We ran RPBE//r2SCAN+rVV10 on the reaction PH2* + H* → PH* + H2(g) (elimination from an adsorbed fragment; the group's H leaves with the other site's H) at neighbouring atoms of two dimers in one row (Ge-PH2 and Ge-H) on otherwise H-passivated Ge(001)-2×1 surface (slab model with a 2.56 nm² lateral cell) (remark: not checked against measurements; its electronic state is in doubt; the path's product lies well above the lowest) and found that its reaction energy (to the adsorbed products, before desorption) is 1.78 eV and its desorption energy of the gaseous product is 0.00 eV.
When the reaction CH3OH* → CH2OH* + H* on Mo(110) precovered with 6.2 I per nm² (1.12 nm² cell) is calculated with rev-vdW-DF2 (remark: not checked against measurements), the reaction energy (each species adsorbed separately) is 0.09 eV.
When the surface reaction SiH₃CH₃* → SiH₂CH₃* + H* over IrSi(011), Si-terminated, axes b < a < c, with a preadsorbed Si density of 7.6 per nm² (slab area 1.57 × 10⁻¹⁴ cm² per cell) is calculated with optB88-vdW//rev-vdW-DF2 (remark: not checked against measurements), the reaction energy (each species adsorbed separately) is -0.91 eV.
We ran RPBE//r2SCAN+rVV10 on the etch step (*N)2SiF2 + HF(g) → (*N)SiF3 + *NH (HF breaking the Si-N back bond; once the site has reacted with 1 HF; the site also has a dative bond to *NH2) on β-Si3N4(0001) with 6.0 NH2 and 6.0 NH per nm² (1.50 nm² cell) (remark: not checked against measurements; other bonds change too) and found that its reaction energy (from the separated reactants to the product, at the best site found) is -1.49 eV.
When the reaction CHNH* → CH* + NH* on Al/Cu-terminated θ-CuAl₂(101) is calculated with r2SCAN+rVV10//rev-vdW-DF2 (remark: not checked against measurements), the reaction energy (each species adsorbed separately) is -0.40 eV.
We ran optB88-vdW//rev-vdW-DF2 on the reaction SiCl2CH3* → SiClCH3* + Cl* on Si/Ti-terminated C54-TiSi2(131) (axes a < b < c) (remark: not checked against measurements) and found that its reaction energy (each species adsorbed separately) is -0.41 eV.
We ran r2SCAN+rVV10//rev-vdW-DF2 on the reaction N₂H₄* + Cl* → NH₂NH* + HCl* on Rh(211) precovered with 5.6 Cl per nm² (slab area 1.07 × 10⁻¹⁴ cm² per cell) (remark: not checked against measurements; the slab's lower magnetic state isn't used) and found that its reaction energy (each species adsorbed separately) is 0.80 eV.
We ran RPBE//rev-vdW-DF2 on the reaction Al(CH3)3Cl* + NiCl* → Al(CH3)2Cl* + Ni(CH3)Cl* on Al-terminated NiAl(100) (remark: this method puts whole depositions too far uphill; a bond is so stretched that an adsorbate may be little more than its pieces) and found that its reaction energy (each species adsorbed separately) is -0.75 eV.
When the reaction Si-O + HCl → Si-Cl + H-O of one molecule with one Si-O bond in amorphous SiO2 of ordinary density, built by bond switching (at one 1.62 Å bond picked as typical, with the attacked Si bonded to 4 O, and the leaving O to 2 Si at an angle of 127° to the bond) is calculated with PBE0-D3(BJ) on r2SCAN+rVV10 geometries (remark: the same calculation in r2SCAN+rVV10 missed its lab check on reaction energies; the glass is a bond-switching model), the reaction energy (from the free gas and the empty glass, negative if favourable) is 1.12 eV.
We ran r2SCAN+rVV10 on the etch step (*N)(*O)2SiF + HCl(g) → (*N)(*O)SiClF + *OH (HCl breaking the Si-O back bond) on amorphous Si₂N₂O surface with 1.7 NH₂/nm², 3.4 OH/nm² and 3.4 NH/nm² (Si with F at 1.59 Å, O at 1.62 and 1.62 Å and N at 1.70 Å in the initial state, 1.62 Å bond ruptured, 1.18 nm² per cell) (remark: not checked against measurements; its edge-sharing tetrahedra may be unusually reactive; one patch of a glass that a learned potential made; one site of one small amorphous model; the surface is metastable, as it has a lower form) and found that its reaction energy (from the separated reactants to the product) is 0.14 eV.
We ran r2SCAN+rVV10//rev-vdW-DF2 on the reaction Co(CH2CHCH2)(CO)3* → Co(CH2CHCH)(CO)3* + H* on Co/Si-terminated CoSi(100) precovered with 3.8 CO per nm² (1.56 nm² cell) (remark: this method puts whole depositions too far uphill; the slab's lower magnetic state isn't used) and found that its reaction energy (each species adsorbed separately) is -0.15 eV.
We ran RPBE//r2SCAN+rVV10 on the reaction GeCl3* + H* → GeCl2* + HCl(g) (elimination from an adsorbed fragment; the group's Cl leaves with the other site's H) at two bonded surface atoms (Si-GeCl3 and Si-H) on otherwise H-covered Si(110) (1.25 nm² cell) (remark: not checked against measurements) and found that its reaction energy (to the separated products) is 1.58 eV, its reaction energy (to the adsorbed products, before desorption) is 1.72 eV and its desorption energy of the gaseous product is -0.14 eV.
We ran rev-vdW-DF2 on dissociation of adsorbed Al(C₂H₅)(CH₃O) into adsorbed Al(C₂H₅) and CH₃O on the Al-terminated (110) surface of D0₂₃ ZrAl₃ (remark: this method puts whole depositions too far uphill) and found that its reaction energy (each species adsorbed separately) is 0.12 eV.
We ran ωB97M-V//r2SCAN+rVV10 on the ligand transfer F* + HCl → Cl* + HF, which hands Cl to the added Ga atom (originally bonded to 6 F) on GaF₃(011̄2) with a single GaF₃ unit added (periodic surface cell, 2.01 nm² in area) (remark: not checked against measurements; a surface atom is also pulled from its site) and found that its reaction energy (from the separated reactants to the adsorbed products, before desorption) is -1.28 eV.
When the reaction Si-O + H2 → Si-H + H-O of one molecule with one Si-O bond in amorphous Si4O5N2 (lowest found in a search over such bonds) is calculated with rev-vdW-DF2 on r2SCAN+rVV10 geometries (remark: the same calculation in r2SCAN+rVV10 missed its lab check on reaction energies; a learned potential made the glass), the reaction energy (from the free gas and the empty glass, negative if favourable) is -0.06 eV.
When the reaction ZnEt2 → ZnEt* + Et* (dissociative adsorption) on bare WO₃(001) in the monoclinic phase (slab model with a 1.08 nm² lateral cell) is calculated with rev-vdW-DF2//r2SCAN+rVV10 (remark: not checked against measurements; charge probably enters the slab's conduction band, so it's sensitive to the k-mesh and method), the reaction energy (from the separated reactants to the product, at the best site found) is -1.55 eV.
We ran r2SCAN+rVV10 on the reaction O-H* + WF6 → O-WF5* + HF (first ligand exchange) on AlN(101̄0) fully covered by OH on the top Al sites and H on the top N sites, one per site (slab model with a 0.93 nm² lateral cell) (remark: not checked against measurements) and found that its reaction energy (from the separated reactants to the separated products) is -0.48 eV, its reaction energy (from the separated reactants to the adsorbed products, before desorption) is -1.26 eV and its desorption energy of the gaseous product is 0.78 eV.
We ran r2SCAN+rVV10//rev-vdW-DF2 on *CH₂CH(O)CCH → *CHCCH(CH)O + *H over Ir(100) (remark: not checked against measurements) and found that its reaction energy (each species adsorbed separately) is -0.25 eV.
We ran r2SCAN+rVV10//rev-vdW-DF2 on the reaction NiCl₂* → NiCl* + Cl* on Ni-terminated δ-Ni₂Si(100) (axes b < a < c) precovered with 7.6 CH₃ per nm² (slab area 1.05 × 10⁻¹⁴ cm² per cell) (remark: this method puts whole depositions too far uphill; the surface itself rearranges; the layer rearranges into a higher form than its reference, and a lower one may exist; the search may have missed a lower arrangement of the layer) and found that its reaction energy (each species adsorbed separately) is -0.37 eV.
When the ligand transfer F* + SiHCl(CH3)2 → Cl* + SiHF(CH3)2, which hands Cl to a top Ga atom (originally bonded to 3 N and 3 F) on GaN(0001) with 75 % F coverage relative to top-layer Ga (periodic surface cell, 1.40 nm² in area) is calculated with r2SCAN+rVV10 (remark: not checked against measurements; other bonds change too; the polar slab has an unscreened field), the reaction energy (from the separated reactants to the separated products) is -0.64 eV and the desorption energy of the gaseous product is 1.30 eV.
We ran r2SCAN+rVV10//rev-vdW-DF2 on the reaction CH2CH* → CH2* + CH* on Si/Ti-terminated Ti5Si3(0001) (remark: not checked against measurements; run without spin, with rev-vdW-DF2's change with spin added; the program warned about an electronic state) and found that its reaction energy (each species adsorbed separately) is -0.51 eV.
When the reaction Si-N + HBr → Si-Br + H-N of one molecule with one Si-N bond in SiOCN glass (H atomic fraction 11%, model stoichiometry Si₄₀O₄₀N₁₈C₁₀H₁₄) (average of 3 typical bonds) is calculated with rev-vdW-DF2 on r2SCAN+rVV10 geometries (remark: the same calculation in r2SCAN+rVV10 missed its lab check on reaction energies; the glass is a bond-switching model; many such bonds gave no path; at some sites the attacked bond doesn't fully break), the reaction energy (from the free gas and the empty glass, negative if favourable) is 0.78 eV.
We ran HSE06-D3(BJ)//r2SCAN+rVV10 on the ligand transfer F* + Ga(CH3)3 → CH3* + GaF(CH3)2, which hands CH3 to a top Mg atom (originally bonded to 5 F) on MgF₂(110) (periodic surface cell, 1.58 nm² in area) (remark: not checked against measurements; the ligand ends on another atom) and found that its reaction energy (from the separated reactants to the separated products) is 1.61 eV.
When SiCl₂F₂(a) → SiClF₂(a) + Cl(a) on CoSi₂(110)-Co/Si is calculated with rev-vdW-DF2 (remark: not checked against measurements), the reaction energy (each species adsorbed separately) is -0.86 eV.